Simulation summary

Compound & Symmetry & Theory & Result \\
\hline
BaAu$_{4}$Ge$_{2}$ & #12 & r²SCAN & zz component of the Ba electric-field-gradient tensor in its principal axis system -3.72 ×10²¹ V/m²; zz component of the Au electric-field-gradient tensor in its principal axis system -22.6 ×10²¹ V/m²; quadrupole asymmetry parameter for gold 0.44 \\
K2LaNpTe4 & P2/m & r2SCAN+rVV10 & zz component of the La electric-field-gradient tensor in its principal axis system 1.75 ×10²¹ V/m²; quadrupole asymmetry parameter for lanthanum 0.23 \\